Calculated properties

amorphous SiO2 surface bearing 4.1 OH groups per nm², reaction SiMe(NMe2)3 → SiC7H21N3(H)* (in which the surface's O-H bond parts, with what it took from the surface in brackets; SiMe(NMe2)3 = tris(dimethylamino)(methyl)silane), 1.45 nm² cell; r2SCAN+rVV10 (remark: this method missed its lab check on barriers; one patch of a glass that a learned potential made; the reference surface relaxed to a lower form; the slab has a lower form); apparent barrier (transition state vs. separated reactants) -0.99 eV
wurtzite GaN (P63mc), As on Ga's site, charge +1, spin 1/2, about C3v symmetry, nucleus: As with 4 N at 1.91 to 2.16 Å, part of the defect, 2.16 Å from the atom with the most spin; DD-PBE0 on HSE06 geometries (remark: this charge is never the stable one); arsenic-75 quadrupolar coupling constant CQ -27.7 MHz; site spin magnetisation (Voronoi-cell integration) 0.187 electrons